[LAK on r2SCAN geometries] amorphous In-Ga oxide (In:Ga = 3:1), O atom (bonded to 4 In at 2.09 to 2.29 Å), defect-free, quenched sample 5 (remark: such values missed their lab check; a learned potential made the glass): ¹⁷O quadrupole coupling C_Q (eQV_zz/h) = -1.42 MHz
[DD-r2SCAN] zinc telluride (ZnTe), H interstitial complexed with a Zn vacancy defect (H_{i}–Vac_{Zn}), most stable configuration of each charge state (remark: not checked against measurements): relaxation volume in charge state 0 = -5.4 Å³, minimum dE_f/dε over defect orientations for biaxial tensile strain in the (001) plane, charge state 0 = -8 meV/%, largest (most positive or least negative) strain derivative of the formation energy among defect orientations, (001) biaxial tension, q = 0 = 27 meV/%, strain derivative of the defect formation energy for uniaxial stress along [110] (tensile strain positive), charge state 0, minimum over defect orientations = -16 meV/%, maximum ∂E_form/∂ε over orientations, uniaxial tension along [110] with lateral relaxation, charge state 0 = 27 meV/%